Cd3In (Pm-3m) (+0.8% biaxial strain in the (001) plane) was studied in r2SCAN, where its density equals 8.221 g/cm³, its mean distance to the nearest neighbour equals 3.175 Å, its shortest distance from Cd to its first shell of neighbours equals 3.175 Å, its longest distance from Cd to its first shell of neighbours equals 3.202 Å and its strain normal to the (001) plane equals -0.913 %.
triclinic InPbCsBr5Cl (P1, no. 1) (external pressure of 3 GPa) was studied in PBEsol (remark: doubtful), where its density equals 5.730 g/cm³, its shortest distance from In to its first shell of neighbours equals 2.534 Å, its longest distance from In to its first shell of neighbours equals 2.685 Å and its change in volume equals -28.85 %.
Within r2SCAN, orthorhombic Cu4PdAg3Hf4 (Amm2, no. 38) is found to have a density of 11.75 g/cm³ and a mean distance to the nearest neighbour of 2.750 Å.
triclinic Cd4Rb3CsO2Te4 (P1, no. 1) was studied in r2SCAN, where its density equals 5.141 g/cm³, its mean distance to the nearest neighbour equals 2.607 Å, its lattice constant a equals 7.264 Å, its lattice constant b equals 7.895 Å, its lattice constant c equals 9.124 Å and its mean distance from the Te site to its 3 nearest neighbours equals 2.907 Å.